trigonal HfNb3CN3 [P3m1, No. 156] / DFT-r2SCAN / energy of formation -1.27 eV/atom